DFT results

With r2SCAN, we obtain for full-Heusler PbMnRh₂ a DOS at the Fermi level (SOC included) of 0.34 per eV per atom.